transition-state theory on HSE06-D3(BJ)//r2SCAN+rVV10 gives the etch step (*Si)3SiF + H2O(g) + H2O(g) → (*Si)3Si(OH) + HF(g) + H2O(g) (H2O replacing F, with a second H2O as the proton's relay) on Si(111) capped by a monolayer of F, one on each topmost Si (in-plane supercell area: 1.15 nm2) (remark: r2SCAN+rVV10 missed its lab check on barriers; the products lie above the transition state) a log10(k/s⁻¹) from the adsorbed state at 25 °C of 7.6, a log10(k/s⁻¹) from the adsorbed state at 250 °C of 9.9 and a log10(k/s⁻¹) from the adsorbed state at 600 °C of 11.1.
transition-state theory on HSE06-D3(BJ)//r2SCAN+rVV10 gives the reaction O-SiCl3* + H2O → O-SiCl2(OH)* + HCl (co-reactant's ligand exchange; following O-H* + SiCl4 → O-SiCl3* + HCl; the grafted Si is bonded to one O of the surface) on α-cristobalite SiO2(101) with 4.9 single silanols per nm² (1.63 nm² cell) (remark: r2SCAN+rVV10 missed its lab check on barriers; a higher saddle may lie on the way) a log10(k/s⁻¹) from the adsorbed state at 300 °C of 5.0 and a log10(k/s⁻¹) from the adsorbed state at 400 °C of 5.8.